{"compound": "CdGeO3 (cadmium metagermanate)", "space_group": "R-3c", "system": "(11-20) surface plane, 5.3-Å-thick slab", "method": "DFT (LDA)", "ionization potential (IP) [eV]": 6.5}